Compound  Case  Theory  Remark  Result
complexation equilibrium [Co(H2O)6]²⁺ + H2P2O7²⁻ ⇌ [Co(H2P2O7)(H2O)4] + 2 H2O in water  ligand, in any protonation state: pyrophosphate  LC-ωPBE-D3(BJ)/SMD//B3LYP-D4 with no outer waters  the same calculation in ωB97M-V/SMD missed its lab check; the method's mean absolute error on like measurements is 8.8 log units  log10 of the binding constant at 25 °C 13.3
the aqueous equilibrium [Zn(H2O)6]²⁺ + CH3S⁻ ⇌ [Zn(CH3S)(H2O)4]⁺ + 2 H2O  ligand, in any protonation state: methanethiolate  r²SCAN-D4/SMD//B3LYP-D4 with no outer waters  the same calculation in ωB97M-V/SMD missed its lab check; the method's mean absolute error on like measurements is 8.8 log units  log10 of the binding constant at 25 °C 16.0
formation of [BaCl(H2O)7]⁺ from [Ba(H2O)9]²⁺ and Cl⁻ in aqueous solution with release of 2 H2O  -  ωB97M-V/SMD//B3LYP-D4 with 12 explicit outer waters  this method missed its lab check; the method's mean absolute error on like measurements is 1.8 log units; a structure keeps a stray imaginary mode  log10 of the binding constant at 25 °C -1.9; standard Gibbs energy of reaction at 25 °C 10.6 kJ/mol
aqueous-phase complex formation step [InCl2(H2O)4]⁺ + Cl⁻ ⇄ [InCl3(H2O)3] + H2O  -  LC-ωPBE-D3(BJ)/SMD//B3LYP-D4 with no outer waters  the same calculation in ωB97M-V/SMD missed its lab check; the method's mean absolute error on like measurements is 8.8 log units  log10 of the binding constant at 25 °C 9.6
[Al(H2O)6]³⁺(aq) + CH4N2O(aq) ⇌ [Al(CH4N2O)(H2O)5]³⁺(aq) + H2O  ligand, in any protonation state: urea  ωB97M-V/SMD//B3LYP-D4 with 12 explicit outer waters  this method missed its lab check; the method's mean absolute error on like measurements is 1.8 log units  log10 of the binding constant at 25 °C 0.6; standard Gibbs energy of reaction at 25 °C -3.2 kJ/mol
the aqueous equilibrium [In(H2O)6]³⁺ + C8H4O4²⁻ ⇌ [In(C8H5O4)(OH)(H2O)4]⁺ + H2O  ligand, in any protonation state: phthalate  ωB97M-V/C-PCM//B3LYP-D4 with no outer waters  the same calculation in ωB97M-V/SMD missed its lab check  log10 of the binding constant at 25 °C 32.8
ligand exchange reaction [Sr(H2O)9]²⁺ + NH3 → [Sr(NH3)(H2O)8]²⁺ + H2O in water  -  r²SCAN-D4/SMD//B3LYP-D4 with no outer waters  the same calculation in ωB97M-V/SMD missed its lab check; the method's mean absolute error on like measurements is 8.8 log units  log10 of the binding constant at 25 °C -1.2
ligand exchange reaction [Pd(NH3)3(H2O)]²⁺ + NH3 → [Pd(NH3)4]²⁺ + H2O in water  -  ωB97M-V/SMD//B3LYP-D4 with no outer waters  this method missed its lab check; the method's mean absolute error on like measurements is 8.1 log units  log10 of the binding constant at 25 °C 9.3; standard Gibbs energy of reaction at 25 °C -53.3 kJ/mol
formation of [Co(C3H4N2)(OH)(H2O)4]²⁺ from [Co(H2O)6]³⁺ and C3H3N2⁻ in aqueous solution with release of H2O  ligand, in any protonation state: pyrazole  ωB97M-V/C-PCM//B3LYP-D4 with no outer waters  the same calculation in ωB97M-V/SMD missed its lab check  log10 of the binding constant at 25 °C 44.2
the aqueous equilibrium [Fe(C2H5NO2)(OH)(H2O)4]²⁺ + C2H4NO2⁻ ⇌ [Fe(C2H4NO2)2(H2O)2]⁺ + 3 H2O  ligand, in any protonation state: glycinate  ωB97M-V/C-PCM//B3LYP-D4 with no outer waters  the same calculation in ωB97M-V/SMD missed its lab check  log10 of the binding constant at 25 °C 20.7
formation of [Ga(C2H4N4)(OH)(H2O)4]²⁺ from [Ga(H2O)6]³⁺ and C2H3N4⁻ in aqueous solution with release of H2O  ligand, in any protonation state: 3-amino-1,2,4-triazole  PBE0-D3(BJ)/SMD//B3LYP-D4 with no outer waters  the same calculation in ωB97M-V/SMD missed its lab check; the method's mean absolute error on like measurements is 8.8 log units  log10 of the binding constant at 25 °C 25.9
the aqueous equilibrium [CoF(H2O)5]⁺ + F⁻ ⇌ [CoF2(H2O)4] + H2O  -  r²SCAN-D4/SMD//B3LYP-D4 with 12 explicit outer waters  the same calculation in ωB97M-V/SMD missed its lab check; the method's mean absolute error on like measurements is 1.9 log units  log10 of the binding constant at 25 °C -2.0
the aqueous equilibrium [Ga(H2O)6]³⁺ + CH2N5⁻ ⇌ [Ga(CH3N5)(OH)(H2O)4]²⁺ + H2O  ligand, in any protonation state: 5-aminotetrazolate  PBE0-D3(BJ)/SMD//B3LYP-D4 with no outer waters  the same calculation in ωB97M-V/SMD missed its lab check; the method's mean absolute error on like measurements is 8.8 log units  log10 of the binding constant at 25 °C 16.5
aqueous equilibrium [Sn(H2O)5]²⁺ + C2H4O7P2⁴⁻ ⇌ [Sn(C2H4O7P2)(H2O)2]²⁻ + 3 H2O  ligand, in any protonation state: 1-hydroxyethane-1,1-diphosphonate  LC-ωPBE-D3(BJ)/SMD//B3LYP-D4 with no outer waters  the same calculation in ωB97M-V/SMD missed its lab check; the method's mean absolute error on like measurements is 8.8 log units  log10 of the binding constant at 25 °C 43.1
the aqueous equilibrium [CeF2(H2O)6]²⁺ + F⁻ ⇌ [CeF3(H2O)5]⁺ + H2O  -  ωB97M-V/SMD//B3LYP-D4 with 12 explicit outer waters  this method missed its lab check; the method's mean absolute error on like measurements is 1.8 log units  log10 of the binding constant at 25 °C 8.1; standard Gibbs energy of reaction at 25 °C -46.4 kJ/mol
the aqueous equilibrium [Al(H2O)6]³⁺ + SO3²⁻ ⇌ [Al(SO3)(H2O)5]⁺ + H2O  ligand, in any protonation state: sulfite  ωB97M-V/SMD//B3LYP-D4 with 12 explicit outer waters  this method missed its lab check; the method's mean absolute error on like measurements is 1.8 log units  log10 of the binding constant at 25 °C 8.9; standard Gibbs energy of reaction at 25 °C -50.7 kJ/mol
the aqueous equilibrium [Ru(H2O)6]³⁺ + F⁻ ⇌ [RuF(H2O)5]²⁺ + H2O  -  ωB97M-V/SMD//B3LYP-D4 with 12 explicit outer waters  this method missed its lab check; the method's mean absolute error on like measurements is 1.8 log units  log10 of the binding constant at 25 °C 2.9; standard Gibbs energy of reaction at 25 °C -16.7 kJ/mol
aqueous ligand substitution [Ru(H2O)6]³⁺ + C3H10N2 → [Ru(C3H10N2)(H2O)4]³⁺ + 2 H2O  ligand, in any protonation state: 1,3-diaminopropane  r²SCAN-D4/SMD//B3LYP-D4 with no outer waters  the same calculation in ωB97M-V/SMD missed its lab check; the method's mean absolute error on like measurements is 8.8 log units  log10 of the binding constant at 25 °C 29.7
the aqueous equilibrium [LaCl(H2O)7]²⁺ + Cl⁻ ⇌ [LaCl2(H2O)7]⁺  -  PBE0-D3(BJ)/SMD//B3LYP-D4 with no outer waters  the same calculation in ωB97M-V/SMD missed its lab check; the method's mean absolute error on like measurements is 8.8 log units  log10 of the binding constant at 25 °C 4.2
the aqueous equilibrium [Hg(H2O)6]²⁺ + NH2OH ⇌ [Hg(NH2OH)(H2O)5]²⁺ + H2O  ligand, in any protonation state: hydroxylamine  ωB97M-V/SMD//B3LYP-D4 with 12 explicit outer waters plus a DLPNO-CCSD(T) correction found without them  the same calculation in ωB97M-V/SMD missed its lab check; the method's mean absolute error on like measurements is 2.3 log units  log10 of the binding constant at 25 °C 6.8
aqueous complexation equilibrium Cu(H2O)4⁺ + C7H6N2 = Cu(C7H6N2)(H2O)2⁺ + 2 H2O  ligand, in any protonation state: benzimidazole  r²SCAN-D4/SMD//B3LYP-D4 with no outer waters  the same calculation in ωB97M-V/SMD missed its lab check; the method's mean absolute error on like measurements is 8.8 log units  log10 of the binding constant at 25 °C 8.9
formation of [Ru(H2P2O7)(H2O)5]⁺ and H2O from [Ru(H2O)6]³⁺ and H2P2O7²⁻ in aqueous solution  ligand, in any protonation state: pyrophosphate  r²SCAN-D4/SMD//B3LYP-D4 with 12 explicit outer waters  the same calculation in ωB97M-V/SMD missed its lab check; the method's mean absolute error on like measurements is 1.9 log units  log10 of the binding constant at 25 °C 4.8
aqueous-phase complex formation step [CoCl(H2O)5]⁺ + Cl⁻ ⇄ [CoCl2(H2O)4] + H2O  -  r²SCAN-D4/SMD//B3LYP-D4 with 12 explicit outer waters  the same calculation in ωB97M-V/SMD missed its lab check; the method's mean absolute error on like measurements is 1.9 log units  log10 of the binding constant at 25 °C -1.8
complexation equilibrium [Ni(H2O)6]²⁺ + C2H2O2S²⁻ ⇌ [Ni(C2H2O2S)(H2O)4] + 2 H2O in water  ligand, in any protonation state: thioglycolate  PBE0-D3(BJ)/SMD//B3LYP-D4 with no outer waters  the same calculation in ωB97M-V/SMD missed its lab check; the method's mean absolute error on like measurements is 8.8 log units  log10 of the binding constant at 25 °C 24.4
formation of [Pb(C3H4N2)(H2O)3]²⁺ from [Pb(H2O)6]²⁺ and C3H4N2 with release of 3 H2O in aqueous solution  ligand, in any protonation state: imidazole  ωB97M-V/SMD//B3LYP-D4 with 12 explicit outer waters  this method missed its lab check; the method's mean absolute error on like measurements is 1.8 log units  log10 of the binding constant at 25 °C 3.4; standard Gibbs energy of reaction at 25 °C -19.7 kJ/mol
complexation equilibrium [Mn(HO2)(H2O)5]²⁺ + HO2⁻ ⇌ [Mn(HO2)2(H2O)4]⁺ + H2O in water  ligand, in any protonation state: peroxide  LC-ωPBE-D3(BJ)/SMD//B3LYP-D4 with no outer waters  the same calculation in ωB97M-V/SMD missed its lab check; the method's mean absolute error on like measurements is 8.8 log units; spin-contaminated  log10 of the binding constant at 25 °C 18.4
binding of the C5H7O2⁻ anion to [Mg(H2O)6]²⁺ yielding [Mg(C5H7O2)(H2O)4]⁺ + 2 H2O in water  ligand, in any protonation state: acetylacetonate  r²SCAN-D4/SMD//B3LYP-D4 with no outer waters  the same calculation in ωB97M-V/SMD missed its lab check; the method's mean absolute error on like measurements is 8.8 log units  log10 of the binding constant at 25 °C 11.9
[Fe(NH3)(H2O)5]³⁺(aq) + NH3(aq) ⇌ [Fe(NH3)2(H2O)4]³⁺(aq) + H2O  -  PBE0-D3(BJ)/SMD//B3LYP-D4 with 12 explicit outer waters  the same calculation in ωB97M-V/SMD missed its lab check; the method's mean absolute error on like measurements is 2.2 log units  log10 of the binding constant at 25 °C 4.7
displacement of H2O from [VF4(H2O)2]⁻ by F⁻ to form [VF5(H2O)]²⁻ in water  -  LC-ωPBE-D3(BJ)/SMD//B3LYP-D4 with no outer waters  the same calculation in ωB97M-V/SMD missed its lab check; the method's mean absolute error on like measurements is 8.8 log units  log10 of the binding constant at 25 °C 8.7
formation of [Ru(CN)(H2O)5]²⁺ from [Ru(H2O)6]³⁺ and CN⁻ in aqueous solution with release of H2O  ligand, in any protonation state: cyanide  r²SCAN-D4/SMD//B3LYP-D4 with 12 explicit outer waters  the same calculation in ωB97M-V/SMD missed its lab check; the method's mean absolute error on like measurements is 1.9 log units  log10 of the binding constant at 25 °C 28.1
binding of the C2H4NO2⁻ anion to [Hg(H2O)6]²⁺ yielding [Hg(C2H5NO2)(OH)]⁺ + 5 H2O in water  ligand, in any protonation state: glycinate  r²SCAN-D4/SMD//B3LYP-D4 with no outer waters  the same calculation in ωB97M-V/SMD missed its lab check; the method's mean absolute error on like measurements is 8.8 log units  log10 of the binding constant at 25 °C 20.3
aqueous-phase complex formation step [ScF2(H2O)4]⁺ + F⁻ ⇄ [ScF3(H2O)3] + H2O  -  PBE0-D3(BJ)/SMD//B3LYP-D4 with no outer waters  the same calculation in ωB97M-V/SMD missed its lab check; the method's mean absolute error on like measurements is 8.8 log units  log10 of the binding constant at 25 °C 19.0